Simulation summary

Formula  Space group  System  Functional  Remark  Result
α-cristobalite SiO2(101) with 4.9 single silanols per nm²  -  Ga atom (in C6H19GaN3; bonded to 3 N, and to O of the surface) of reacted Ga(NMe2)3 (turned into C6H19GaN3 (with H from the slab, on O)), coverage 0.61 per nm²  r2SCAN ΔSCF on r2SCAN+rVV10 geometries  its lab check passed, but had no case like this; its calibration, in a metal, may not carry over; other products may be lower  gallium 2p3/2 ionisation energy referred to the adsorbate-free surface's vacuum level after calibration against a single measured line 1123.17 eV
cubic diamond (C)  -  substitutional O dopant (OC)  r2SCAN  this charge state isn't settled  Q_Bader(O), q = 0 -1.06 e
interstitial H segregated to the (114)[1-10] STGB of C11b-structured WSi₂  -  Γ = 1/0.82 atoms/nm²  RPBE  not checked against measurements  E_seg at the most stable site, relative to a bulk WSi₂ interstitial site (negative = bound) -1.00 eV
Pca2_1 HfO₂ (010) slab in vacuum (5 cation layers)  -  polar axis ∥ c, adsorbate-free  r2SCAN+rVV10  the same calculation in HSE06 missed its lab check; it may have no barrier to the lower form; only metastable; the k-mesh can miss a band edge  E_vac − E_VBM(bulk) on the side with the higher vacuum level 7.84 eV; ionisation energy from the bulk band edge (face with the lower vacuum level) 7.77 eV
gas-phase ligand exchange Ru(C2H5)Cp(CO)2 + AlI3 → RuCpI(CO)2 + Al(C2H5)I2  -  -  r2SCAN-D4//ωB97X-D3(BJ)  not checked against measurements  activation enthalpy at 298 K relative to the separated reactants on the singlet surface 25.9 kJ mol⁻¹
alpha-Al₂O₃  -  Zn dopant on an Al site (ZnAl), in the q = -1 charge state  r2SCAN  -  mean Bader charge on 3 O atoms at 1.9 Å from the defect centre -1.60 e; mean Bader charge on 3 O atoms at 2.2 Å from the defect centre -1.64 e; Al Bader charge (one atom, 2.7 Å from the defect center) 2.52 e; mean Bader charge on 3 Al atoms at 2.8 Å from the defect centre 2.52 e; mean Bader charge on 3 Al atoms at 3.2 Å from the defect centre 2.52 e; mean Bader charge on 2 O atoms at 3.2 Å from the defect centre -1.68 e
aqueous cleavage of the Si-N bond of SiF3-NHSiH3 (a cluster model of silicon nitride) by NH2OH (by its O)  -  3 added explicit waters, c(etchant) = 1 mol/L, along the associative path  ωB97M-V/SMD//B3LYP-D4  this method missed its lab check  free energy of the pre-reaction complex with respect to the isolated reactants at 25 °C 25.2 kJ mol⁻¹; ΔG for forming the first intermediate, an adduct, from the separate reactants at 25 °C 16.9 kJ mol⁻¹; G_rel of the 2nd TS (H transfer, 25 °C, reference: reactants at infinite separation) 26.8 kJ mol⁻¹; Gibbs free energy change from the separated reactants to the second intermediate, an adduct, at 25 °C -18.6 kJ mol⁻¹; Gibbs free energy of TS3 (Si-O bond formation) relative to the separated reactants at 25 °C 15.7 kJ mol⁻¹; Gibbs energy ΔG at 25 °C of the third intermediate (an adduct) referenced to infinitely separated reactants 4.6 kJ mol⁻¹
polar dissociation of an isolated Co(CO)₂(NO) molecule to Co(CO)₂⁺ and NO⁻ by electron impact  -  -  B2GP-PLYP-D3(BJ)//ωB97X-D3(BJ)  not checked against measurements  Eth (thermochemical, 0 K) 8.21 eV
the gas-phase dissociative electron attachment e⁻ + GeCl2Br2 → GeCl2Br⁻ + Br  -  -  r2SCAN-D4//ωB97X-D3(BJ)  not checked against measurements  Eth (thermochemical, 0 K) -0.64 eV
AlHCl(ads) → AlH(ads) + Cl(ads) on the Ir(111) surface  -  -  harmonic transition-state theory on RPBE//rev-vdW-DF2  a bond is so stretched that an adsorbate may be little more than its pieces; the barrier may be far too high, as the path may not begin at the reactant's lowest pose  log10 of the forward rate coefficient in s⁻¹ at 200 °C -4.7; log10 of the forward rate coefficient in s⁻¹ at 300 °C -1.7; log10 of the forward rate coefficient in s⁻¹ at 400 °C 0.5
Si* on Al/Ni-terminated NiAl(110)  -  -  rev-vdW-DF2  this method missed its lab check  formation energy with SiH₄(g) and H₂(g) as reference states 0.02 eV
zinc-blende BP  F-43m, no. 216  Sb dopant on a B site (SbB), charge state +2, free-carrier scattering neglected, defect concentration 1 × 10²⁰ cm⁻³  r2SCAN + T-matrix and Boltzmann transport  this method missed its lab check on dopants that give free carriers  average inverse relaxation time for phonon-defect scattering at 1.5 THz 0.61 ns⁻¹; average inverse relaxation time for phonon-defect scattering at 2 THz 2.6 ns⁻¹; average inverse relaxation time for phonon-defect scattering at 3 THz 44 ns⁻¹; average inverse relaxation time for phonon-defect scattering at 4 THz 690 ns⁻¹; average inverse relaxation time for phonon-defect scattering at 6 THz 66 ns⁻¹; average inverse relaxation time for phonon-defect scattering at 8 THz 110 ns⁻¹
w-ZnO  -  (0001) film strained biaxially by +1%, single-domain switching through the nonpolar layered hexagonal structure  PBEsol  the same calculation in r2SCAN+rVV10 missed its lab check; real films switch at far lower fields  intrinsic Ec from the steepest slope of the path (forward) 23.4 MV/cm; intrinsic coercive field for backward switching, from the steepest slope of the energy path 23.4 MV/cm
hydroxylated monoclinic ZrO₂ (-111) facet with 4.5 μ-OH groups per nm²  -  Cl atom (bonded to Mo) of intact adsorbed MoO2Cl2, areal coverage of 0.75 per square nanometer  HSE06 ΔSCF on r2SCAN+rVV10 geometries  its lab check passed, but had no case like this; a bond of the surface opens  chlorine 2p3/2 ionisation energy referred to the adsorbate-free surface's vacuum level after calibration against a single measured line 203.82 eV
Cu at the (11-24)[1-100] symmetric tilt grain boundary in hcp Ru  -  substituting on the most open Ru site, one solute atom per 0.65 nm²  r2SCAN  this method missed its lab check  dopant or impurity segregation energy, bulk Ru substitutional site as zero (negative if trapped) -0.60 eV
β-Ga₂O₃  -  vacant O site next to a N dopant on an O site (VO–NO), most favourable atomic arrangement for each defect charge  HSE06  the supercell may bias an open shell's anisotropy; not checked against measurements  hydrostatic strain-induced shift in formation energy for charge state q = +2 at ΔV/V = -1.5%, with EF at the valence band maximum 114 meV; hydrostatic strain-induced shift in formation energy for charge state q = +2 at ΔV/V = +1.5%, with EF at the valence band maximum -122 meV; formation enthalpy change of the defect in charge state +2 with -2% equibiaxial strain in the (001) plane, Fermi energy at the valence-band edge 144 meV; formation enthalpy change of the defect in charge state +2 with +2% equibiaxial strain in the (001) plane, Fermi energy at the valence-band edge -56 meV; formation energy change ΔE_form at the VBM for defect charge +2 (uniaxial stress ∥ [100], -1% strain) 6 meV; formation energy change ΔE_form at the VBM for defect charge +2 (uniaxial stress ∥ [100], +1% strain) -8 meV
o-SiP  -  -  r2SCAN+rVV10//rev-vdW-DF2  not checked against measurements  formation energy (from solid Si and black phosphorus) -0.17 eV per atom
a 5-atom Cu cluster on monolayer MoTe2  -  lowest flat-lying form  r2SCAN+rVV10  the program warned about an electronic state  shortest intracluster Cu–Cu distance 2.33 angstrom; distance to the nearest surface Te atom 2.53 angstrom; cluster net charge from Bader analysis 0.12 e; net Hirshfeld spin moment of the cluster 0.5 μ_B; adhesion energy relative to the free cluster frozen in its supported geometry (positive = bound) 3.20 eV
CHNH₂(ads) → CHNH(ads) + H(ads) on the Mo(321) surface  -  -  harmonic transition-state theory on r2SCAN+rVV10//rev-vdW-DF2  the same calculation in rev-vdW-DF2 missed its lab check on barriers  log10 of the forward rate coefficient in s⁻¹ at 200 °C 6.1; log10 of the forward rate coefficient in s⁻¹ at 300 °C 7.3; log10 of the forward rate coefficient in s⁻¹ at 400 °C 8.1; log10 kb (s⁻¹ per site, unit coverages) at 300 °C -4.9
gas-phase protolysis CoCp(CO)2 + CH3OH → Co(CH3O)(CO)2 + CpH  -  -  transition-state theory with Eckart tunneling on ωB97M-V//ωB97X-D3(BJ)  this method missed its lab check on rates; needs a change of spin, so may be far slower  log10(k∞/cm³ molecule⁻¹ s⁻¹) at 100 °C on the triplet surface -28.2; log10(k∞/cm³ molecule⁻¹ s⁻¹) at 200 °C on the triplet surface -25.1; log10(k∞/cm³ molecule⁻¹ s⁻¹) at 300 °C on the triplet surface -23.0; log10(k∞/cm³ molecule⁻¹ s⁻¹) at 400 °C on the triplet surface -21.5
amorphous InGaZnO4  -  O atom (bonded to 2 Ga and 1 Zn; 2.82 Å from the defect) at an O vacancy holding one H (charge +1; as H on metal; the missing O was bonded to 2 Ga and 1 Zn; nearest metals Ga at 1.9 Å, Zn at 2.4 Å, Ga at 2.9 Å, Ga at 3.0 Å and In at 3.5 Å)  r2SCAN  such values missed their lab check; a learned potential made the glass  NQCC C_Q for ¹⁷O 5.79 MHz; quadrupole asymmetry parameter η 0.34
Al₀.₇₅Sc₀.₂₅N:Zn (rock salt, 12.5 cation% Zn, 4.17% of N sites vacant for charge compensation)  -  cell and ions relaxed to zero stress, single Al₃₀Sc₁₂Zn₆N₄₆ SQS cell  r2SCAN+rVV10  this method missed its lab check  relative energy (wurtzite phase = 0) 109.2 meV per formula unit
process GeF₂I₂(g) + e⁻ → GeFI₂(g) + F⁺(g) + 2e⁻  -  -  CCSD(T)//ωB97X-D3(BJ)  not checked against measurements  Eth (thermochemical, 0 K) 22.38 eV
gaseous FeO2  -  name: iron dioxide  ωB97M-V//ωB97X-D3(BJ)  a ground state's spin is unsure; spin-contaminated; lacks the spin-orbit correction  cation energy change on optimisation from the neutral molecule's geometry (cation isomerises) -1.56 eV
missing O atom near the interface of amorphous Al₂O₃ with amorphous InGaZnO₄  -  6.4 Å into the amorphous InGaZnO4 from interface 1, total charge 0, reaction: the O vacancy + H2 → 2 H on its cations  RPBE  one path at one site in one model; an end point may not be fully relaxed; the path dips below its end; not checked against measurements  reaction energy, ΔE 0.95 eV
GaN (wurtzite), Mg content 8.33% and Zr content 8.33% of cation sites  -  single-domain (0001) epitaxial film, 0% biaxial strain, alloy modeled by one Ga₄₀Mg₄Zr₄N₄₈ SQS  LDA  not checked against measurements  piezoelectric constant e33 1.31 C m⁻²; piezoelectric constant e31 -0.54 C m⁻²; piezoelectric constant e15 -0.33 C m⁻²; thin-film piezoelectric stress constant e31,f (clamped) -0.98 C m⁻²
reaction Ti(N(CH3)2)4(g) + 3 Al(CH3)3(g) → Al3Ti(s) + 4 CH3NCH2(g) + 5/2 C2H6(g) + 4 CH4(g)  -  -  CCSD(T) with measured sublimation enthalpies and rev-vdW-DF2's formation energy of the solid  -  reaction enthalpy at 298 K 0.79 eV
Ga dangling bond back-bonded to three N atoms near the interface of SiO₂ on the polar faces of GaN  -  0.7 Å into the GaN from interface 1, the Ga face, (0001), of GaN against SiO2, total charge 0, reaction: Ga• + H2O → Ga-OH + H  LC-ωPBE + transition-state theory with a kT/h prefactor  one path at one site in one model; the dangling bond's spin starts on another atom; the released atom ends up bonded, not free; more than one step, with one saddle converged; not checked against measurements  log10(kf/s⁻¹) with zero-point energy correction at 125 °C -9.3; log10(kf/s⁻¹) with zero-point energy correction at 400 °C 0.0
Lu₆Ni₂Sn  Immm, no. 71  r²SCAN geometry, a < b < c setting  HSE06  -  ballistic-limit conductance per cross-sectional area, current crossing the (111) plane 0.122 ×10¹⁵ S/m²
bilayer-stepped 4H-SiC(0001), otherwise H-saturated  -  reaction SiH2(g) → SiH2* (addition to dangling bonds; the Si atom bridges the two sites) at two neighbouring atoms of a step's edge (bare C and bare C), 2.62 nm² supercell  r2SCAN+rVV10  this method missed its lab check on barriers; a lower path may exist; a spin crossing wasn't calculated  energy barrier measured from the adsorbed state 0.06 eV; reverse barrier height Eb,rev 0.44 eV
zinc blende GaN doped with 4.17% Er on the cation sites  -  cell and ions relaxed to zero stress, single Ga₄₆Er₂N₄₈ SQS cell  r2SCAN+rVV10  -  ECN(Ga) 4.0; average length of bonds to Ga 1.948 angstrom; ECN(Er) 4.0; average length of bonds to Er 2.171 angstrom; ECN(N) 3.9; average length of bonds to N 1.952 angstrom
Pt5Al3  Pbam  r2SCAN structure, axes c < a < b  PBEsol + Boltzmann transport with a constant mean free path  not checked against measurements  transverse orbital magnetoresistance Δρ/ρ at Bλ = 100 T nm (averaged over three axes) 1.4 %; transverse orbital magnetoresistance Δρ/ρ at Bλ = 1000 T nm (averaged over three axes) 39 %; longitudinal orbital magnetoresistance Δρ/ρ at Bℓ = 100 T nm, averaged over three axes 0.49 %; longitudinal orbital magnetoresistance Δρ/ρ at Bℓ = 1000 T nm, averaged over three axes 9.8 %